Simulation summary

With r2SCAN, we obtain for Pt₆InSn (space group P4/mmm, tetragonal) an electronic density of states at the Fermi level N(EF) of 0.53 per eV per atom.
Calculations on Zr₅Ni₂Pt (space group I4/mcm, tetragonal) with r2SCAN yield a NN Ni–Ni separation of 2.43 Å, a minimum Zr–Ni interatomic distance of 2.61 Å and a minimum Zr–Pt interatomic distance of 2.84 Å.
Calculations on Ag₅Zn₂Al₄ (space group C2/m, monoclinic) with r2SCAN yield an intraband plasma frequency of 5.95 eV, a root-mean-square Fermi velocity of 9.26 ×10⁵ m/s, a ρλ of 13.8 ×10⁻¹⁶ Ω m², a lowest plasma frequency ωp of 5.33 eV, a highest plasma frequency ωp in any direction of 6.34 eV and a resistivity scaling figure of merit ρλ for the best axis of 12.6 ×10⁻¹⁶ Ω m².
With r2SCAN, we obtain for La₂Pt₃ZnAl₄ (space group P4̄m2, tetragonal) an unscreened Drude plasma frequency ħω_p of 4.22 eV, a lowest principal unscreened plasma frequency of 2.79 eV, a lowest-energy plasmon of 14.13 eV, a Q_LSP (−ε′/ε″) at 633 nm of 0.48, a percentage of solar radiation absorbed by an opaque slab of 38 % and a visible light transmittance of a 10 nm film of 33 %.